Calculated properties

H transport along the (10-12)/[1-210] symmetric tilt grain boundary in hexagonal close-packed Ru / PBEsol (remark: the same calculation in r2SCAN missed its lab check) / segregation energy relative to the most stable site in bulk Ru (negative = favourable): -0.11 eV